Simulation summary

Mg3ZnO4 (P3m1), +0.75% biaxial strain in the (0001) plane; LDA; computed band-gap energy: 2.3 eV
rhombohedral CuAlSn2O6 (copper aluminum tin oxide) (R3, #146); HSEsol (remark: doubtful); computed band-gap energy: 1.1 eV
Mg5SSeTe3 (R3m), -1.6% uniaxial strain along [0001]; LDA; computed band-gap energy: 1.5 eV
rhombohedral HgCd4SSe4 (R3m, #160), in the unit cell of HgZn4SSe4; SOGGA; computed band-gap energy: 0.3 eV
Mg3Zn2Te5 (I-4m2); AK13; computed band-gap energy: 2.9 eV
monoclinic Mg2HfTaN4 (magnesium hafnium tantalum nitride) (P2/m, #10); HSE06; computed band-gap energy: 0.0 eV
rhombohedral AlB4N3P2 (R3m, #160), -1% isotropic strain within the (0001) plane; vdW-DF-cx; computed band-gap energy: 0.2 eV
trigonal MgZn5O6 (magnesium zinc oxide) (P-3m1, #164), uniaxially strained by -0.5% along [0001]; B3LYP; computed band-gap energy: 3.5 eV